At the PBE+D3(BJ) level, 2H-SnS2 [P-3m1] (-1.6% biaxial strain in the (0001) plane) shows a calculated E_gap of 1.37 eV. Measurements on unstrained SnS2 (P-3m1) find a band gap of 2.31 eV.

According to mBJ, ordered Ge0.625Si0.375 [Cm] has a calculated lowest direct bandgap of 0.703 eV.